cubic VNi7 [Fm-3m] by r2SCAN => absorption of a small sphere in water (400 to 700 nm) 10 μm²/μm³, absorption of a small sphere in water (700 to 1350 nm) 2.5 μm²/μm³
Ca2Pd3Ga4Al [P-4m2] by r2SCAN => interband ε2 (3 eV) 5.1, interband ε2 (5 eV) 6.3